crystal  space group  system  functional  remark  ΔE_f [eV]
Pt3Cu5  R-3m  neutral Pt-on-Cu antisite (site 1 of 3), 32-atom cell, Cu-rich  SOGGA  doubtful: it includes the strain energy of another functional's geometry  0.20
LaCoN3  P-1  neutral V_Co, 30-atom cell, μ_i = μ_i(pure element)  r2SCAN+rVV10  -  1.01
La6Sn2Te3S  P-1  neutral Sn_Te (site 1 of 2), 36-atom cell, μ_i = μ_i(pure element)  r2SCAN+rVV10  doubtful: it includes the strain energy of another functional's geometry  1.95
Ca5TaN4F2  Amm2  neutral V_Ca (4-fold site), 36-atom cell, μ_i = μ_i(pure element)  r2SCAN+SOC  doubtful: it includes the strain energy of another functional's geometry  0.75
NbNiSn  P63/mmc  neutral V_Ni, 36-atom cell, μ_i = μ_i(pure element)  HSE  doubtful: it includes the strain energy of another functional's geometry  0.99
Sb4Se3  R-3m  neutral Sb interstitial, 28-atom cell, Sb-rich  HSE06+D3(BJ)  doubtful: it includes the strain energy of another functional's geometry  1.78
Ca8As5Se  I-4  neutral C_i, 28-atom cell, μ_i = μ_i(pure element)  BLYP  doubtful: it includes the strain energy of another functional's geometry  2.60
BiSF  P63mc  neutral S_i, 24-atom cell, μ_i = μ_i(pure element)  SevenNet-0 (machine-learned potential)  doubtful: the cells may differ in a second way, such as a distortion that only some of them made, so their differences needn't come from the stated change  0.88
Zr4AuGa  P4/mcc  neutral V_Ga, 24-atom cell, μ_i = μ_i(pure element)  r²SCAN  -  2.80
RbScIn2Cl6  R3  neutral In vacancy (site 2 of 2), 30-atom cell, from the pure elements  HSE  doubtful: it includes the strain energy of another functional's geometry  0.57
LiRuF6  P312  neutral V_F, 24-atom cell, μ_i = μ_i(pure element)  r²SCAN  -  3.68
AgCrTiS4  I212121  neutral V_Ag, 28-atom cell, μ_i = μ_i(pure element)  r²SCAN  -  0.96